Computed values

- (001) SbAsSe3 surface (Pnma, orthorhombic): the study of adsorption in HSE06+D4 (starting from r2SCAN+rVV10's structures) adsorption energy E_ads of CO calculated using HSE06 with the D4 dispersion correction -0.20 eV
- (100) NaSnF5 surface (C2/c, monoclinic): the study of adsorption in HSE06+D4 (starting from r2SCAN's structures) adsorption energy E_ads of CO calculated using HSE06 with the D4 dispersion correction -0.286 eV